HSE12s predicts that V2Ru (space group I4/mmm) has a lowest q = 0 optical phonon frequency ν_opt (minus sign if imaginary) of 191.1 cm⁻¹.
PET-OMat-S (machine-learned potential) gives V₆CrMn (space group Cmmm) a lowest q = 0 optical phonon frequency ν_opt (minus sign if imaginary) of 159.9 cm⁻¹.
PET-MAD-S 1.6 (machine-learned potential) gives WCu₆Al₅ (space group Cmmm) a lowest q = 0 optical phonon frequency ν_opt (minus sign if imaginary) of 64.23 cm⁻¹.
SevenNet-l3i5 (machine-learned potential) predicts that Bi2Sb4O8BrCl (space group I4/mmm) has a lowest q = 0 optical phonon frequency ν_opt (minus sign if imaginary) of 42.13 cm⁻¹.
DFT (r2SCAN) predicts that TaHf₇ (space group I4/mmm) has a lowest q = 0 optical phonon frequency ν_opt (minus sign if imaginary) of -64.29 cm⁻¹.
PET-OMat-S (machine-learned potential) predicts that MgPb₂ZnSe₄ (space group I-4) has a lowest q = 0 optical phonon frequency ν_opt (minus sign if imaginary) of 37.32 cm⁻¹.
SOGGA gives TiAg₂Al (space group Fm-3m) a lowest q = 0 optical phonon frequency ν_opt (minus sign if imaginary) of 116.9 cm⁻¹.
hybrid DFT (HSE06) gives ScZr₂As (space group Cmcm) a lowest q = 0 optical phonon frequency ν_opt (minus sign if imaginary) of 104.6 cm⁻¹.
PET-OMat-S (machine-learned potential) gives MgY2Ag (space group Amm2) a lowest q = 0 optical phonon frequency ν_opt (minus sign if imaginary) of 72.57 cm⁻¹.
PET-OMAD-S (machine-learned potential) predicts that Cu₂HgSiSeTe₃ (space group P1) has a lowest q = 0 optical phonon frequency ν_opt (minus sign if imaginary) of 23.66 cm⁻¹.
MACE-MPA-0 (machine-learned potential) gives YbCoIn₂ (space group Cmcm) a lowest q = 0 optical phonon frequency ν_opt (minus sign if imaginary) of 62.22 cm⁻¹.
DFT (PBEsol) gives NbPt (space group R-3m) a lowest q = 0 optical phonon frequency ν_opt (minus sign if imaginary) of 106.6 cm⁻¹.